LiFeI₄ [I4̄] by r2SCAN+rVV10 => energy of formation -0.65 eV per atom
ScPt2In [Fm-3m] by GGA-PBE => shear modulus 26.1 GPa
LaAsS [Pnma] by HSE => density 5.74 g/cm³
K₂Hf₂O₅ [Fddd] by GGA-PBE => volume 20.1 Å³ per atom